We ran r²SCAN on Ni5Cu7 (Cmmm) and found that its ρ<sub>calc</sub> is 9.30 g/cm^3, its energy relative to the most stable decomposition products is 40 meV atom⁻¹, its cohesive energy is 4.17 eV/atom and its total DOS at the Fermi energy is 0.67 per eV per atom. When Nd<sub>2</sub>LiI<sub>3</sub> (I4/mmm) is calculated with r²SCAN, the ρ<sub>calc</sub> is 5.51 g/cm^3 and the energy relative to the most stable decomposition products is 89 meV atom⁻¹.